Compound & System & Functional & Remark & Result \\
\hline
SiBrN(CH$_{3}$)$_{2}$(ads) on Si-terminated WSi$_{2}$(112), tetragonal phase & - & rev-vdW-DF2 & this method missed its lab check & formation energy (against CH4(g), NH3(g), SiH4(g), HBr(g) and H2(g)) -0.62 eV \\
adsorbed OH on Mo(110) with preadsorbed Br at 6.2 atoms/nm² & cell cross-section 1.12 nm^2 & rev-vdW-DF2 & this method missed its lab check on clean surfaces & formation energy (against H2O(g) and H2(g)) -1.18 eV; change in adsorption energy from the clean surface (positive if weaker) 0.23 eV \\
CHCCHCHCHC adsorbed on Rh(211) & - & r2SCAN+rVV10//rev-vdW-DF2 & the same calculation in rev-vdW-DF2 missed its lab check; the slab's lower magnetic state isn't used & formation energy (against CH4(g) and H2(g)) 5.44 eV \\
one added water molecule (whole or as two hydroxyls) in amorphous Ga-Zn oxide (Ga:Zn = 2:1) & at a site beside a void where it rests at charge 0 as a whole molecule, with O bonded to Zn at 2.14 Å, Fermi level at the conduction band minimum, against water vapour & HSE06 & a learned potential made the glass; not checked against measurements, and a related check on crystals missed; without dispersion; one site in one model & formation energy (charge 0) -0.46 eV \\
CH3N(C)CHC adsorbed on Co(0001) & - & RPBE//rev-vdW-DF2 & the same calculation in rev-vdW-DF2 missed its lab check & formation energy (against CH4(g), NH3(g) and H2(g)) 6.51 eV \\
interstitial Cl in amorphous InGaZnO4 of low density (4.75 g/cm³) & at a site where it rests at charge -1 as a chloride ion, with Cl bonded to Zn at 2.39 Å, In at 2.54 Å, Fermi level at the conduction band minimum, against ½Cl2 & r2SCAN & a learned potential made the glass; not checked against measurements; one site in one model; includes a lasting rearrangement of the glass & formation energy (charge -1) -2.42 eV \\
Ti(CH3NCH2)(N(CH3)2) adsorbed on Si-terminated TiSi(210) (axes b < c < a) & - & r2SCAN+rVV10//rev-vdW-DF2 & the same calculation in rev-vdW-DF2 missed its lab check & formation energy (against Ti(s), CH4(g), NH3(g) and H2(g)) 2.03 eV \\
cyclic CH(SiH$_{2}$)CHCHCHCH adsorbed on Si-terminated Mo$_{3}$Si(110) & - & r2SCAN+rVV10//rev-vdW-DF2 & the same calculation in rev-vdW-DF2 missed its lab check & formation energy (against SiH4(g), CH4(g) and H2(g)) 4.94 eV \\
adsorbed SiH$_{2}$N(C(CH$_{3}$)(NCH(CH$_{3}$)$_{2}$))(CH(CH$_{3}$)$_{2}$) on copper (111) & - & r2SCAN+rVV10//rev-vdW-DF2 & the same calculation in rev-vdW-DF2 missed its lab check & formation energy (against CH4(g), NH3(g), SiH4(g) and H2(g)) 5.73 eV \\
adsorbed O atom on O-precovered Ir(111), precoverage 7.8 × 10¹⁴ cm⁻² & cell cross-section 1.03 nm^2 & rev-vdW-DF2 & this method missed its lab check on clean surfaces & formation energy (against H2O(g) and H2(g)) 1.44 eV; change in adsorption energy from the clean surface (positive if weaker) 1.00 eV \\
O_i in amorphous In$_{2}$O$_{3}$ & at a site where it rests at charge 0 as a peroxide ion, with O bonded to In at 2.23 Å, In at 2.31 Å, In at 2.49 Å, and O bonded to In at 2.16 Å, In at 2.43 Å, Fermi level at the conduction band minimum, against ½O2 & HISS & a learned potential made the glass; not checked against measurements, and a related check on crystals missed; one site in one model & formation energy (charge 0) 1.05 eV; formation energy (charge -2) -0.88 eV \\
fluorine incorporated in place of oxygen in an amorphous In-Ga-O network (In-to-Ga ratio of 2 to 1) & O site originally coordinated by Ga (1.83 Å) and two In (2.03, 2.11 Å), E$_{F}$ at the CBM, referenced to ½F$_{2}$ and ½O$_{2}$ & r2SCAN & a learned potential made the glass; not checked against measurements; one site in one model; in a larger cell the conduction band may take its electrons; the ion has left its site, so it's more like an interstitial near a neutral vacancy & formation energy (charge -1) 1.16 eV \\
Al(EtCp)Cl adsorbed on Al/Co-terminated CoAl(110) & - & rev-vdW-DF2 & this method missed its lab check & formation energy (against Al(s), CH4(g), HCl(g) and H2(g)) 2.88 eV \\
Cu(cyclo[CH2CH2CHCHCH2CHCHCH])(hfac) adsorbed on Al-terminated θ-CuAl2(001) & hfac: hexafluoroacetylacetonate & rev-vdW-DF2 & this method missed its lab check; a pose with a barely broken bond is lower; some starts fell apart, so it may be short-lived & formation energy (against Cu(s), CH4(g), H2O(g), HF(g) and H2(g)) 14.85 eV \\
Ti(CH3CH(CH3)O)3 adsorbed on Si-terminated C54-TiSi2(111) & - & optB88-vdW//rev-vdW-DF2 & the same calculation in rev-vdW-DF2 missed its lab check & formation energy (against Ti(s), CH4(g), H2O(g) and H2(g)) 0.81 eV \\
near-interface oxygen vacancy in a-ZrO$_{2}$/a-SiO$_{2}$ & d = 0.3 Å from interface 1 into a-ZrO$_{2}$, first shell 1 Si / 1 Zr, E$_{F}$ = E$_{V}$ (a-ZrO$_{2}$), μ ref. O$_{2}$ molecule & HISS & one site in one model; a lower structure may be missing; not checked against measurements & formation energy (charge +2) -1.87 eV \\